Simulation summary

Ga4Pb3BaO10 in P1 by r2SCAN -> θD from the mean sound velocity 279.4 K